Within transition-state theory on r2SCAN+rVV10 (no better than guessing on published processes), the initial uptake of tetrakis(dimethylamido)hafnium after the inhibitor 3-hexyne (100 Pa; a full layer wherever it stays) on bare Mo(110) vs. a-HfO2 (6.7 OH/nm²) (precursor supplied at 10 Pa) (remark: this method missed its lab check on sticking probabilities; first steps on ideal surfaces, not a film's selectivity; one patch of a glass that a learned potential made; this approach missed its lab check on selectivity; uptake on Mo(110) is rough) is found to have a log10 of the uptake rate on Mo(110) over that on HfO2 (150 °C) of -26.7, a log10 of the uptake rate on Mo(110) over that on HfO2 (250 °C) of -23.5 and a log10 of the uptake rate on Mo(110) over that on HfO2 (350 °C) of -21.3.